DFT (r2SCAN) run on W substituting for Ru at the RuAl(110)/Si-terminated 3C-SiC(111) coincidence interface, most stable solute position, Γ = 1/1.64 atoms/nm², 13:20 interface supercell, twisted by 16.1°, SiC lattice strained 0.8% and -1.3% (remark: an idealized interface, with no sites tried inside the SiC; the host has moments that may be an artifact) finished: V_Vor(W solute) = 14.8 Å3